{"formula": "the reaction Si2H6* → 2 SiH3* on Si-terminated tetragonal WSi2(112) precovered with 12.9 O per nm²", "case": "1.24 nm² cell", "xc": "harmonic transition-state theory on RPBE//rev-vdW-DF2", "remark": "the surface itself rearranges; may include a further rebuilding of the surface; only an estimate, as no saddle converged; the reactant is unbound in this method, so this means little", "log10 of the forward rate constant in s⁻¹ (200 °C)": -18.0, "log10 of the forward rate constant in s⁻¹ (300 °C)": -12.4, "log10 of the forward rate constant in s⁻¹ (400 °C)": -8.6}
{"formula": "SiGe etching by aqueous HF2⁻ plus NH4⁺ (cluster Ge(OH)3-SiH3, Ge-Si bond broken)", "case": "extra explicit H2O: 3, etchant: 1 mol/L, preassociated, mechanism: associative", "xc": "ωB97M-V/SMD//B3LYP-D4", "remark": "this method missed its lab check", "Gibbs energy of the reactant complex relative to the separated reactants (25 °C) [kJ/mol]": 10.9, "Gibbs energy of the first transition state relative to the separated reactants (Ge-F forms, 25 °C) [kJ/mol]": 39.9, "Gibbs energy of the intermediate relative to the separated reactants (adduct, 25 °C) [kJ/mol]": 32.6, "Gibbs energy of the second transition state relative to the separated reactants (Ge-Si breaks and 2 H transfers, 25 °C) [kJ/mol]": 162.2, "Gibbs energy of the product complex relative to the separated reactants (25 °C) [kJ/mol]": 6.8}
{"formula": "amorphous In-Ga-Zn oxide (In:Ga:Zn = 3:2:1)", "case": "O atom (bonded to 1 In and 2 Ga; 2.40 Å from the defect) at an O vacancy holding one H (charge -1; as H on metal; the missing O was bonded to 1 In, 2 Ga and 1 Zn; nearest metals Ga at 1.8 Å, Ga at 2.2 Å, In at 2.5 Å, Ga at 3.0 Å and Zn at 3.2 Å)", "xc": "LAK on r2SCAN geometries", "remark": "such values missed their lab check; a learned potential made the glass; it may ionize in a larger cell; metals trap two of the electrons, and in HSE06 such forms are almost never as stable as charge +1; includes a lasting rearrangement of the glass", "quadrupole coupling C_Q of ¹⁷O [MHz]": 4.71}
{"formula": "zircon-type hafnium(IV) silicate", "case": "manganese-on-hafnium substitution, charge -1, spin 2, about C2v symmetry, nucleus: O with 1 Si at 1.63 Å, 1 Mn at 2.10 Å and 1 Hf at 2.21 Å, 2.1 Å from the atom with the most spin, mean of 2 alike", "xc": "PBEsol on HSE06 geometries", "remark": "the sign means little, as η is near 1", "quadrupole coupling eQVzz/h of ¹⁷O [MHz]": 3.34}